* InZr4C2 in R-3m: r2SCAN avg. Im ε_inter for λ from 800 to 2500 nm 25
* Ti3Zr in Pmmn: r2SCAN avg. Im ε_inter for λ from 800 to 2500 nm 47
* GaZnZr in P-6m2: r2SCAN avg. Im ε_inter for λ from 800 to 2500 nm 22
* Ga3CuTa2 in P6_3/mmc: r2SCAN avg. Im ε_inter for λ from 800 to 2500 nm 35
* MgCu5Zn2 in P4/mmm: r2SCAN avg. Im ε_inter for λ from 800 to 2500 nm 8.2
* RhLaP in I4_1md: r2SCAN avg. Im ε_inter for λ from 800 to 2500 nm 20
* InNbTi in P6_3/mmc: r2SCAN avg. Im ε_inter for λ from 800 to 2500 nm 34
* Sc2NiPtC in P4/mmm: r2SCAN avg. Im ε_inter for λ from 800 to 2500 nm 27
* Sn2NbHf3C2 in P3m1: r2SCAN avg. Im ε_inter for λ from 800 to 2500 nm 28
* Pd2Zr in I4/mmm: r2SCAN avg. Im ε_inter for λ from 800 to 2500 nm 23
* Co3SrB2 in P6/mmm: r2SCAN avg. Im ε_inter for λ from 800 to 2500 nm 27
* DyAl in Pm-3m: r2SCAN avg. Im ε_inter for λ from 800 to 2500 nm 18
* AuScY2C in P4/mmm: r2SCAN avg. Im ε_inter for λ from 800 to 2500 nm 18
* TcVSe4 in Cm: r2SCAN+rVV10 avg. Im ε_inter for λ from 800 to 2500 nm 14
* NbMn2B4 in Immm: r2SCAN avg. Im ε_inter for λ from 800 to 2500 nm 33
* TiPd4Zn2Ga in P4/mmm: r2SCAN avg. Im ε_inter for λ from 800 to 2500 nm 26